Bi₂O₂S (P-3m1, #164), (0001) plane strained biaxially by -2%; HSE06; lowest zone-center optical phonon frequency (negative if imaginary) 64.46 1/cm
MgZn₃SSe₃ (Pmm2, #25); PBEsol; lowest zone-center optical phonon frequency (negative if imaginary) 57.07 1/cm; relative permittivity ε_r (electronic contribution, averaged over directions) 6.362; isotropically averaged refractive index n(λ → ∞) 2.522